DFT results

HSE06 hybrid DFT gives C_O in baddeleyite (zirconium oxide) (charge +3, spin 1/2, on the O site with 3 Zr at a mean 2.09 Å, about C1 symmetry, nucleus: Zr with 6 O at 2.06 to 2.21 Å and 1 C at 2.33 Å, 2.33 Å from the atom with the most spin) a f-orbital spin population in the atom's PAW sphere of 0.002 electrons.